Q: What does r2SCAN+rVV10 give for monoclinic K3S4Ti in C2/m?
A: The D_calc is 2.06 g/cm^3, the energy relative to competing phases is 152 meV per atom and the atomization energy per atom is 3.84 eV/atom.